Calculated properties

[DFT-PBEsol] TiN in Fm-3m, B step (close-packed, with a triangular microfacet) on the N-ended (111) surface, stepped (332) surface, 13.8 Å terraces separated by unreconstructed monolayer-high steps, edge termination favored by PBEsol at the middle of the chemical potential range, least coordinated site N with 3 neighbors, 0.67 N atoms per period short of the bulk-plus-terrace count, evaluated for the Ti atom having 4 neighbors in a 2.53 Å radius: outward relaxation perpendicular to the vicinal surface relative to the bulk-terminated position = -0.27 Å, average relative bond-length change Δd/d_bulk = -6.8 %, mean energy of the filled d states (EF set to zero) = -3.43 eV
[DFT (r2SCAN)] RuAl in Pm-3m, (211) surface, 15.8 Å slab, relaxed in the 1×1 cell, cut between atomic planes 1.22 Å apart, with Ru and Al outermost on both sides, for the outermost Al atom (remark: r2SCAN probably overstates the clean faces' magnetism): out-of-plane displacement Δz from the bulk site (positive outward) = -0.09 Å, lateral displacement relative to the bulk-terminated position = 0.09 Å, q_Bader = 1.51 e, closest Al-Ru contact = 2.478 Å, atomic magnetic moment = 0.01 μB
[DFT-PBEsol] Mo in Im-3m, kink in the step along [001] on the (110) surface, unreconstructed, from the vicinal (14 7 -1) surface with kinks 10.9 Å apart and terraces 6.6 Å wide, mean over the Mo atoms with 8 neighbours within 3.25 Å: outward relaxation perpendicular to the vicinal surface relative to the bulk-terminated position = -0.20 Å, average relative bond-length change Δd/d_bulk = -3.2 %, mean energy of the filled d states (EF set to zero) = -2.17 eV
[DFT (r2SCAN)] Al3Sc(111) surface in Pm-3m, L12 structure, 16.5 Å slab, relaxed in the 1×1 cell, cut between atomic planes 2.36 Å apart, with Al and Sc outermost on both sides, for the Sc atom 0.16 Å below the outermost atom: out-of-plane displacement Δz from the bulk site (positive outward) = -0.05 Å, lateral displacement relative to the bulk-terminated position = 0.00 Å, q_Bader = 1.29 e, closest Sc-Al contact = 2.838 Å
[DFT (r2SCAN)] NiAl(111) surface in Pm-3m, slab thickness 16.5 Å, surface cell 1×1, ions relaxed, plane spacing d = 0.83 Å at the cut, as-cut terminations Ni and Al, Al side, Ni atom at depth 0.84 Å (outermost atom at 0): out-of-plane displacement Δz from the bulk site (positive outward) = -0.06 Å, lateral displacement relative to the bulk-terminated position = 0.00 Å, q_Bader = -2.35 e, closest Ni-Al contact = 2.416 Å
[DFT-PBEsol] CoSi2, A step (close-packed, with a square microfacet) on the (111) surface, fluorite structure, unreconstructed, terrace ending in a whole Si-Co-Si layer, one layer high, from the vicinal (335) surface with terraces 11.9 Å wide, second lowest-energy edge termination in PBEsol at midway chemical potentials, whose least coordinated atom is Si with 5 neighbours, stoichiometric, for the Si atom with 8 neighbours within 2.76 Å: outward relaxation perpendicular to the vicinal surface relative to the bulk-terminated position = 0.06 Å, average relative bond-length change Δd/d_bulk = 0.3 %
[DFT-PBEsol] WSi2, step along [1-11] on the (110) surface, C11b structure, unreconstructed, one layer high, from the vicinal (3 2 -1) surface with terraces 9.8 Å wide, third lowest-energy edge termination in PBEsol at midway chemical potentials, whose least coordinated atom is W with 5 neighbours, with 1 fewer Si atom per period than the crystal and its terraces would have, for the W atom with 5 neighbours within 3.13 Å: outward relaxation perpendicular to the vicinal surface relative to the bulk-terminated position = -0.21 Å, average relative bond-length change Δd/d_bulk = -3.7 %, mean energy of the filled d states (EF set to zero) = -2.02 eV
[DFT-PBEsol] MoSi2, step along [1-11] on the (110) surface, C11b structure, unreconstructed, one layer high, from the vicinal (3 2 -1) surface with terraces 9.8 Å wide, third lowest-energy edge termination in PBEsol at midway chemical potentials, whose least coordinated atom is Mo with 5 neighbours, with 1 fewer Si atom per period than the crystal and its terraces would have, mean over the Mo atoms with 8 neighbours within 3.13 Å: outward relaxation perpendicular to the vicinal surface relative to the bulk-terminated position = -0.08 Å, average relative bond-length change Δd/d_bulk = -0.8 %, mean energy of the filled d states (EF set to zero) = -2.33 eV